Computed values

## elementary step CH<sub>3</sub>OH* → CH<sub>2</sub>OH* + H* on CO-covered Ir(211) with 9.1 preadsorbed CO per nm², 1.09 nm² surface supercell
rev-vdW-DF2 results
remark: this method missed its lab check on clean surfaces' barriers
reaction barrier measured from the adsorbed reactant: 0.93 eV
transition-state energy relative to the gas-phase reactant: 0.30 eV
transition-state energy relative to that on the clean surface, both referenced to the gas phase: 0.76 eV

## dissociation of adsorbed Rh(hfac)(CO)<sub>2</sub> into adsorbed Rh(hfac)(CO) and adsorbed CO on Rh(111) carrying 7.6 preadsorbed O atoms per nm², 1.57 nm² cell, hfac: hexafluoroacetylacetonate
r2SCAN+rVV10//rev-vdW-DF2 results
remark: the same calculation in rev-vdW-DF2 missed its lab check on clean surfaces' barriers; the layer rearranges into a higher form than its reference, and a lower one may exist; the layer has a lower arrangement that the search missed; the search may have missed a lower arrangement of the layer; the slab's lower magnetic state isn't used
reaction barrier measured from the adsorbed reactant: 0.47 eV

## *RuF5 → *RuF4 + *F on Ru(0001) predosed with fluorine to 11.8 atoms nm⁻², 1.02 nm² surface supercell
r2SCAN+rVV10//rev-vdW-DF2 results
remark: the same calculation in rev-vdW-DF2 missed its lab check on clean surfaces' barriers; an adsorbed state may be short-lived; the barrier may be too high, as the path starts above the reactants' lowest state
reaction barrier measured from the adsorbed reactant: 0.80 eV

## elementary step Mo((CH<sub>3</sub>)<sub>3</sub>CN)2(N(CH<sub>3</sub>)<sub>2</sub>)2(ads) → Mo((CH<sub>3</sub>)<sub>3</sub>CN)2(CH<sub>3</sub>NCH<sub>2</sub>)(N(CH<sub>3</sub>)<sub>2</sub>)(ads) + H(ads) on CH<sub>3</sub>-precovered Mo(321) (5.4 CH<sub>3</sub> nm⁻²), 1.67 nm² surface supercell
optB88-vdW//rev-vdW-DF2 results
remark: the same calculation in rev-vdW-DF2 missed its lab check on clean surfaces' barriers; the layer rearranges into a higher form than its reference, and a lower one may exist; an adsorbed state may be short-lived; the barrier may be far too high, as the path may not begin at the reactant's lowest pose; the search may have missed a lower arrangement of the layer
reaction barrier measured from the adsorbed reactant: 1.34 eV